Simulation summary

formula  case  method  remark  result
α-cristobalite SiO2(101) with 4.9 single silanols per nm²  band of the Si-O stretch of OH bonded to Si (mixed with the motion of the slab's own bonds; bend of OH bonded to Si; 2 modes per cell) at the reacting site after the step O-H* + SiH2I2 → O-SiH2I* + HI, 1.6 nm² cell  rev-vdW-DF2  the product may have lower forms  mean internuclear distance r of the bonds taking part in the stretch 1.640 angstrom
(OH + H)/Ge(100)-(2×1) with one pair on every dimer and all pairs oriented alike along the row  band of the Ge-O stretch of O bonded to Ge and Hf (mixed with the Hf-O stretch of O bonded to Ge and Hf; one mode per cell) at the reacting site after the step O-H* + HfCl4 → O-HfCl3* + HCl, 1.3 nm² supercell  rev-vdW-DF2  the product may have lower forms  mean internuclear distance r of the bonds taking part in the stretch 1.821 angstrom
(110)-oriented silicon with hydrogen surface termination outside the reaction site  band of the Si-H stretch of SiH bonded to three Si (one mode per cell) at the reacting site before the step SiH3CH3(g) → SiH2CH3* + H* (at two bonded surface atoms (bare Si and bare Si)), 1.3 nm² supercell  r²SCAN+rVV10  -  mean internuclear distance r of the bonds taking part in the stretch 1.493 angstrom; Cartesian force constant of the bonded pair projected onto the bond axis 16.0 eV/Å²
amorphous Si3N4 with 4.3 F and 4.3 NH per nm²  band of the antisymmetric Si-N stretch of NH bonded to two Si (mixed with the bend of NH bonded to two Si; one mode per cell), 1.2 nm² cell  r²SCAN+rVV10  one small patch, and a learned potential made the glass  mean internuclear distance r of the bonds taking part in the stretch 1.686 angstrom; Cartesian force constant of the bonded pair projected onto the bond axis 23.4 eV/Å²; contribution of the assigned motion to the band 58 %
hydroxylated alpha-Al2O3 (0001) carrying 15.3 × 10¹⁴ bridging OH/cm²  band of the O-H stretch of OH bonded to two Al (the lower in wavenumber of 2 such; one mode per cell) at the reacting site before the step O-H* + SiMe2(NMe2)2 → O-SiMe2(NMe2)* + HNMe2, 1.4 nm² supercell  r²SCAN+rVV10  -  mean internuclear distance r of the bonds taking part in the stretch 0.961 angstrom; Cartesian force constant of the bonded pair projected onto the bond axis 49.2 eV/Å²